{"formula": "YAsS", "sg": "Pnma", "xc": "r2SCAN meta-GGA", "calculated minimum direct energy gap [eV]": 0.95}
{"formula": "MnFeSc₂O₆", "sg": "No. 11", "xc": "r2SCAN+U", "calculated minimum direct energy gap [eV]": 1.91}
{"formula": "MgWMo2Se6", "sg": "P-1", "case": "no spin", "xc": "r2SCAN+rVV10", "calculated minimum direct energy gap [eV]": 0.66}
{"formula": "barium monoferrite (BaFe2S4)", "sg": "I4/m", "xc": "HSE06 hybrid DFT", "calculated minimum direct energy gap [eV]": 2.66}